Task: estimate the rev-vdW-DF2 result for Ti (space group Ibam, No. 72).
Answer: DOS within ~0.2 eV of EF 1.188 states/eV per atom

Q: What does DFT-LDA give for Mg₂PRh₂ (space group P4/mbm, No. 127)?
A: The DOS within ~0.2 eV of EF is 0.463 states/eV per atom.

Q: What does WC give for VPdAl2 (space group P4/mmm)?
A: The DOS within ~0.2 eV of EF is 0.691 states/eV per atom and the Fermi-surface average of vF is 3.233 10⁵ m/s.

Q: What does rev-vdW-DF2 give for Au₂GeY₃ (space group P4/mmm, No. 123)?
A: The DOS within ~0.2 eV of EF is 0.701 states/eV per atom.

Q: What does HISS give for TaCoGe (space group P4/nmm) (+1.5% uniaxial strain along [001])?
A: The DOS within ~0.2 eV of EF is 0.275 states/eV per atom, the strain energy per atom is 3.387 meV/atom and the uniaxial stress σ (positive in tension) is 5.122 GPa.

Task: estimate the SCAN+rVV10 result for In₂Te (space group R-3m, No. 166) (pressure: 8 GPa).
Answer: DOS within ~0.2 eV of EF 0.311 states/eV per atom

Task: estimate the MS0 result for Ti4C3N (space group P4/mmm).
Answer: DOS within ~0.2 eV of EF 0.213 states/eV per atom

Q: What does WC give for ordered W₀.₂₅Mo₀.₇₅Ru (space group P-6m2, No. 187)?
A: The DOS within ~0.2 eV of EF is 0.888 states/eV per atom.

Task: estimate the DFT-LDA result for HfP₂Y (space group R-3m, No. 166).
Answer: DOS within ~0.2 eV of EF 0.349 states/eV per atom and Fermi-surface average of vF 6.880 10⁵ m/s

Q: What does PBEsol+SOC give for IrLu₂Ni₃ (space group R-3m, No. 166)?
A: The DOS within ~0.2 eV of EF is 0.934 states/eV per atom.

Task: estimate the GGA-PBEsol result for BCa₂Co₂Si (space group Immm, No. 71) (-2% (100) biaxial strain).
Answer: DOS within ~0.2 eV of EF 0.491 states/eV per atom and mean in-plane stress (negative in compression) -2.996 GPa

Task: estimate the rev-vdW-DF2 result for RuRh2 (space group P-3m1).
Answer: DOS within ~0.2 eV of EF 1.087 states/eV per atom and Fermi-surface average of vF 5.428 10⁵ m/s

Q: What does r²SCAN give for BaCrF6 (space group R-3m) (+1% biaxial strain in the (0001) plane) (remark: doubtful: the run may have ended in a false, metastable or unconverged electronic or spin state)?
A: The DOS within ~0.2 eV of EF is 0.641 states/eV per atom and the electron spin polarization in an energy window around EF is 100 %.

Q: What does TM give for C₄GePb₂Si₃ (space group I-4m2, No. 119)?
A: The DOS within ~0.2 eV of EF is 0.140 states/eV per atom.

Q: What does DFT-LDA give for YV2Ga2 (space group I4/mmm) (at 15 GPa)?
A: The DOS within ~0.2 eV of EF is 0.915 states/eV per atom.

Task: estimate the HISS+SOC result for Al₄Cu₂IrPt (space group P3m1, No. 156).
Answer: DOS within ~0.2 eV of EF 0.223 states/eV per atom

Task: estimate the DFT-LDA result for HfN₄Nb₂Ta (space group P4mm, No. 99).
Answer: DOS within ~0.2 eV of EF 0.420 states/eV per atom

Task: estimate the WC result for CuPPd (space group F-43m, No. 216).
Answer: DOS within ~0.2 eV of EF 0.504 states/eV per atom and Fermi-surface average of vF 7.642 10⁵ m/s

Task: estimate the r2SCAN-L result for CuLaSi (space group P-6m2, No. 187).
Answer: DOS within ~0.2 eV of EF 0.684 states/eV per atom and Fermi-surface average of vF 2.353 10⁵ m/s

Q: What does r²SCAN give for Ga3AsN2 (space group P3m1)?
A: The DOS within ~0.2 eV of EF is 0.085 states/eV per atom.

Task: estimate the AM05+U result for Y3InN (space group Pm-3m) (on the lattice of Sc3InN).
Answer: DOS within ~0.2 eV of EF 0.283 states/eV per atom

Q: What does WC give for TiMoGe4 (space group C2/m)?
A: The DOS within ~0.2 eV of EF is 0.362 states/eV per atom.

Task: estimate the GGA-PBEsol result for AuCu₂S₄Sb (space group I-42m, No. 121) ([001] axis strained uniaxially by -2%).
Answer: DOS within ~0.2 eV of EF 0.227 states/eV per atom, strain energy per atom 0.900 meV/atom and uniaxial stress σ (positive in tension) -0.746 GPa

Q: What does GGA-PBEsol give for CuMgPtSc (space group P4mm, No. 99)?
A: The DOS within ~0.2 eV of EF is 0.510 states/eV per atom, the ħω_p (directional average) is 5.963 eV, the free-carrier plasma energy in the ab plane is 5.820 eV, the ħω_p,c is 6.240 eV, the ρ0λ averaged over transport directions is 9.697 10⁻¹⁶ Ω m² and the ab-plane ρ × λ is 10.46 10⁻¹⁶ Ω m².